DFT results

[DFT-r2SCAN] a-InGaZnO₄, O atom (of a hydroxyl; neighbours Ga at 1.91 Å (which has 5 O), In at 2.27 Å (6 O), In at 2.57 Å (6 O); H at 0.982 Å; 0.98 Å from the defect) at interstitial H (charge +1; as a hydroxyl; nearest metals Ga at 2.4 Å, In at 2.5 Å, In at 2.7 Å, In at 2.9 Å and In at 3.0 Å) (remark: such values missed their lab check; a learned potential made the glass; the sign means little, as η is near 1): quadrupole coupling C_Q of ¹⁷O = -4.95 MHz, field-gradient asymmetry η = 0.94